compound, space group, case, method, remark, result
diamond (C), -, "substitutional Ni, total magnetic moment 1 μB for q = +1 and 2 μB for q = 0", HISS, the spin is unsure, ΔQ (+1/0) 0.94 amu^½ Å; largest shift in atomic position between the relaxed +1 and 0 charge states 0.10 Å
4H-SiC, -, "Rh interstitial defect, total magnetic moment 0 μB for q = +3 and 1 μB for q = +2", DD-r²SCAN, -, ΔQ (+3/+2) 0.94 amu^½ Å; largest shift in atomic position between the relaxed +3 and +2 charge states 0.10 Å
β-Si₃N₄, -, "Ta-for-Si substitution, total magnetic moment 0 μB for q = -1 and 1 μB for q = -2", HISS, the spin is unsure, ΔQ (-1/-2) 1.76 amu^½ Å; largest shift in atomic position between the relaxed -1 and -2 charge states 0.17 Å
sinoite (Si₂N₂O), -, "Sn-for-Si substitution, total magnetic moment 0 μB for q = 0 and 1 μB for q = -1", hybrid DFT (HSE06), one charge is never the lowest (negative U), ΔQ (0/-1) 4.58 amu^½ Å; largest shift in atomic position between the relaxed 0 and -1 charge states 0.60 Å
monoclinic HfO2, P21/c, "interstitial F next to interstitial H, net spin 1 μB at charge -1 and 0 μB at charge -2, in a metastable form at charge -2", DD-r²SCAN, one charge is never the lowest (negative U); the pair isn't bound at some charges, ΔQ (-1/-2) 2.24 amu^½ Å; largest shift in atomic position between the relaxed -1 and -2 charge states 0.13 Å
wurtzite GaN, P6₃mc, "Mn–vacancy complex (Mn(Ga)–V(Ga)), total magnetic moment 3 μB for q = -2 and 4 μB for q = -3", hybrid DFT (HSE06), -, ΔQ (-2/-3) 1.54 amu^½ Å; largest shift in atomic position between the relaxed -2 and -3 charge states 0.17 Å
InGaZnO₄, P2/m, "Sn–vacancy complex (Sn(Ga)–V(O)), cation-ordered model, O sublattice site surrounded by 2 Ga + 2 Zn at 1.99 Å on average, spin moment 0 μB at charge +3 and 1 μB at charge +2, higher-energy local minimum at charge +3", HISS, one charge is never the lowest (negative U); the pair isn't bound at some charges, ΔQ (+3/+2) 5.39 amu^½ Å; largest shift in atomic position between the relaxed +3 and +2 charge states 0.39 Å
quartz (SiO₂), P3₂21, "As–H complex (As(Si)–Hᵢ), spin state with total moment 1 μB for defect charge +1 and 0 μB for defect charge 0, metastable form of the defect at charge +1", DD-r²SCAN, it has rearranged away from the named sites; one charge is never the lowest (negative U), ΔQ (+1/0) 4.47 amu^½ Å; largest shift in atomic position between the relaxed +1 and 0 charge states 1.61 Å